Calculated properties

Compound & Space group & Case & Functional & Quadrupole coupling eQVzz/h of ¹¹B [MHz] & Field-gradient asymmetry η & Net spin on the atom (in its Voronoi cell) [electrons] & Net s spin on the atom (in its PAW sphere) [electrons] & Net p spin on the atom (in its PAW sphere) [electrons] \\
\hline
h-BN & P63/mmc & O on N's site next to interstitial H, at the measured lattice, charge +1, spin 1/2, about Cs symmetry, nucleus: B with 3 N at 1.44 to 1.46 Å, 2.98 Å from the atom with the most spin, mean of 2 alike & DFT-HSE06 & 3.64 & 0.13 & 0.003 & -0.001 & -0.002 \\